DFT results

1. Cu on Si's site near the interface of SiO2 on Si(001), 3.6 Å into the Si from interface 1: DFT-r2SCAN (remark: one site in one model; shallow levels aren't counted) stable charge state q for E_F = E_V (Si) 0.00 e, stable charge q with the Fermi energy at the bottom of the Si conduction band -1 e